Crystal	Space group	System	Method	Remark	Result
Al₃Hf₂Ir(10-10)	P6₃/mmc, #194	13.5 Å thick layer	r2SCAN	-	average nearest-neighbor distance ⟨dNN⟩ 2.715 angstrom; film thickness (nucleus to nucleus) 12.30 angstrom; min. internuclear distance 2.529 angstrom
CuMnSe₃Sr(110)	Cmcm, #63	7.5 Å thick layer	HSE06	-	net spin moment 0.67 μ_B/atom
Au2AgSn4	R-3m	(10-11) surface, 11.6 Å film	PBEsol	-	DOS within ~0.2 eV of EF 0.431 states/eV per atom
C₂CrMo₂	C2/m, #12	-	r²SCAN+rVV10	-	DOS within ~0.4 eV of EF 0.524 states/eV per atom; spin polarization P close to the Fermi level 0.36 %; largest atomic spin magnetic moment 2.093 Bohr magnetons
AsSiTe₂Ti₂	P-4m2, #115	nanosheet, 1 monolayer	LDA	-	DOS within ~0.2 eV of EF 0.351 states/eV per atom
RuCo2CuAl4	P4/mmm	-	HSE06	-	DOS within ~0.4 eV of EF 0.207 states/eV per atom
AlPd₂Sr(11-20)	R-3m, #166	8.7 Å thick layer	PBEsol	-	WF 3.68 eV
Ge₇Sn₅	P3, #143	Al dopant on a Sn site (next to 1 Ge and 3 Sn), 1 in every 15 substituted	MACE-MPA-0 (machine-learned potential)	-	substitutional energy 0.22 eV
As₂Au₄Ba(100)	C2/m, #12	12.0 Å thick layer	HSE06	-	DOS within ~0.2 eV of EF 0.097 states/eV per atom
beryllium selenide	-	As dopant on a Se site in a sheet, 5.56% As-doped	r2SCAN	-	thickness t measured between outermost atomic centres 3.200 angstrom; ⟨dNN⟩ (dopant site, 4-fold coordination) 2.254 angstrom; change in the in-plane area per atom -0.613 %
N₃Nb₂Zr	P-6m2, #187	C dopant on a N site (site 1 of 3), 1 in every 24 substituted	OFR2	doubtful: it includes the strain energy of another functional's geometry	substitutional energy 1.64 eV
Cu₂Sb₂Se₅	-	neutral Se on the Cu site in a sheet, calculated in a cell of 36 atoms	r2SCAN	doubtful	WF 5.60 eV